According to DFT-HSE06, HgSc2Se4 (P-3m1) has a calculated min. direct gap of 1.39 eV.
According to DFT-PBE, monoclinic BaLuF5 (No. 15) has an E_f of -3.98 eV per atom.
According to r²SCAN+rVV10, cubic Rb6NaO2I (No. 225) has an E_hull (compound itself excluded from the hull) of 115 meV per atom.
According to DFT-r2SCAN, monoclinic LaAlN2 (No. 14) has a density of 5.46 g/cm^3, an E_hull (compound itself excluded from the hull) of 59 meV per atom and a cohesive energy of 5.81 eV per atom.
At the vdW-DF-cx level, rhombohedral Ca3S2Br2 (No. 166) shows a cell volume per atom of 26.4 Å^3/atom.
At the r²SCAN+rVV10 level, P2O5 (Pmn21) shows an E_f of -2.09 eV per atom. In the lab, P2O5 (phase not stated) shows a formation enthalpy of -1506 kJ/mol (298 K).
At the DFT-r2SCAN level, tetragonal TlAgF4 (No. 141) shows a density of 7.70 g/cm^3, an E_hull (compound itself excluded from the hull) of 26 meV per atom, a cohesive energy of 3.13 eV per atom and an electronic density of states at the Fermi level N(E_F) of 0.19 per eV per atom.
According to DFT-r2SCAN, orthorhombic AcMn2GeN (No. 63) has an E_f of -0.83 eV per atom.